crystal, case, theory, remark, result
bare W(110), "surface W atom (bonded to 10 W, and to N of the adsorbate; 0.1 Å above the adsorbate-free surface's top heavy atom; one of 4 alike) beside the adsorbed product of the step Ti(NMe2)4 → Ti(NMe2)3* + NMe2*, coverage 0.88 per nm²", r²SCAN ΔSCF on r²SCAN+rVV10 geometries, "its lab check passed, but had no case like this; the product may have lower forms", Fermi-referenced W 4f7/2 XPS binding energy calibrated to a single measured peak 31.26 eV; W 4f7/2 BE shift from the substrate signal -0.13 eV; initial-state part of BE(W 4f7/2) − BE(substrate W 4f7/2) 0.02 eV; core-hole screening contribution to the W 4f7/2 BE shift relative to the substrate signal -0.15 eV
clean (100) surface of TiN, "W atom (bonded to 6 C) of intact adsorbed W(CO)6, adsorbed at an areal density of 0.86/nm²", RPBE ΔSCF on r²SCAN+rVV10 geometries, "its lab check passed, but had no case like this; its calibration, in a metal, may not carry over; less sure for a transition metal in a compound", Fermi-referenced W 4f7/2 XPS binding energy calibrated to a single measured peak 31.94 eV
clean (100) surface of MgO, "W atom (bonded to 6 C, and to Mg of the surface) of intact adsorbed W(CO)6, adsorbed at an areal density of 0.71/nm²", PBEsol ΔSCF on r²SCAN+rVV10 geometries, "its lab check passed, but had no case like this; its calibration, in a metal, may not carry over; less sure for a transition metal in a compound", "W 4f7/2 BE (vs. E_vac of the adsorbate-free surface, one-point calibration to experiment) 35.88 eV"
amorphous SiO2 layer between (110)-oriented tungsten electrodes with an additional 1.8 oxygen atoms per square nanometre, W atom (bonded to 1 Si at 2.36 Å and 10 W at 2.66 to 3.26 Å; in the electrode's outer plane) in a stack, PBEsol ΔSCF on r²SCAN geometries, "atoms' shifts narrowly missed their lab check; one small model of the interface; the stack has a lower, rebuilt form", "XPS binding energy of W 4f7/2 with respect to the Fermi level, calibrated to a single experimental line 30.69 eV; W 4f core-level shift relative to the mean binding energy inside the electrode -0.46 eV; W 4f BE shift due to initial-state effects, relative to the average BE inside the electrode -0.44 eV; final-state relaxation contribution to the W 4f binding-energy shift with respect to the average line inside the electrode -0.02 eV"
Ru(0001) with one hcp-bound O atom per four top-layer Ru atoms (2×2 periodicity), "W atom (in C5O5W; bonded to 5 C, and to 3 Ru of the surface) of reacted W(CO)6 (split into C5O5W (on Ru) and CO (on Ru)), adsorbed at an areal density of 0.99/nm²", r²SCAN ΔSCF on r²SCAN+rVV10 geometries, "its lab check passed, but had no case like this; its calibration, in a metal, may not carry over; other products may be lower; less sure for a transition metal in a compound", Fermi-referenced W 4f7/2 XPS binding energy calibrated to a single measured peak 31.06 eV
clean (001) face of TiSi2 in the C54 structure, "W atom (in F4W; bonded to 4 F, and to 2 Si of the surface) of reacted WF6 (split into F4W (on Si and Ti), F (on Si and Ti) and F (on Ti)), adsorbed at an areal density of 0.64/nm²", r²SCAN ΔSCF on r²SCAN+rVV10 geometries, "its lab check passed, but had no case like this; the thin slab distorts; the surface is metastable, as it has a lower form; its calibration, in a metal, may not carry over; other products may be lower; less sure for a transition metal in a compound", Fermi-referenced W 4f7/2 XPS binding energy calibrated to a single measured peak 32.87 eV
amorphous HfO2 between W(110) electrodes with 6.2 more O per nm², W atom (bonded to 3 O at 2.15 to 2.49 Å and 8 W at 2.64 to 3.39 Å; 0.3 Å outside the electrode's outer plane) in a stack, PBEsol ΔSCF on r²SCAN geometries, "atoms' shifts narrowly missed their lab check; one small model of the interface; the stack has a lower, rebuilt form", "XPS binding energy of W 4f7/2 with respect to the Fermi level, calibrated to a single experimental line 31.76 eV; W 4f core-level shift relative to the mean binding energy inside the electrode 0.63 eV; W 4f BE shift due to initial-state effects, relative to the average BE inside the electrode 0.79 eV; final-state relaxation contribution to the W 4f binding-energy shift with respect to the average line inside the electrode -0.16 eV"
h-BN on monolayer WSe2, mean line of the regular W atoms inside the monolayer WSe2 in a stack, HSE06 ΔSCF on HSE06+D3(BJ) geometries, one small model of the interface, "core-level W 4f7/2 binding energy (from the valence band maximum of monolayer WSe2, calibrated to one measured line) 31.71 eV"
amorphous Al2O3 layer between (110)-oriented tungsten electrodes with an additional 6.2 oxygen atoms per square nanometre, "W atom (bonded to 2 O at 2.14 to 2.41 Å, 1 Al at 2.62 Å and 7 W at 2.63 to 3.18 Å; in the electrode's outer plane) in a stack", r²SCAN ΔSCF, "atoms' shifts narrowly missed their lab check; one small model of the interface; the stack has a lower, rebuilt form", "XPS binding energy of W 4f7/2 with respect to the Fermi level, calibrated to a single experimental line 31.23 eV; W 4f core-level shift relative to the mean binding energy inside the electrode 0.12 eV"
clean (110) surface of RuAl, "W atom (bonded to 6 Cl) of intact adsorbed WCl6, adsorbed at an areal density of 1.00/nm²", RPBE ΔSCF on r²SCAN+rVV10 geometries, "its lab check passed, but had no case like this; its calibration, in a metal, may not carry over; at best metastable, as a reacted form is lower; less sure for a transition metal in a compound", Fermi-referenced W 4f7/2 XPS binding energy calibrated to a single measured peak 32.62 eV
"ZnO(0001) (wurtzite, hydroxylated, 5.6 bridging OH/nm²)", "W atom (in F5W; bonded to 5 F, and to 2 O of the surface) of the adsorbed product of the step O-H* + WF6 → O-WF5* + HF, adsorbed at an areal density of 0.92/nm²", PBEsol ΔSCF on r²SCAN+rVV10 geometries, "its lab check passed, but had no case like this; the slab has an unscreened polarization field; the slab's own field lowers the top's lines by roughly 0.2 eV against the substrate's; its calibration, in a metal, may not carry over; the product may have lower forms; less sure, as electrons probably drifted into a level that the hole pulls down; functionals disagree widely; less sure for a transition metal in a compound", "W 4f7/2 BE (vs. E_vac of the adsorbate-free surface, one-point calibration to experiment) 38.77 eV"